Computed values

According to DFT (PBEsol), ScGaAl₆N₈ [P1] has an energy of mixing ΔE_mix (reference states: GaAl₃N₄ and ScAl₃N₄, both in space group Cm) of 5.653 meV atom⁻¹.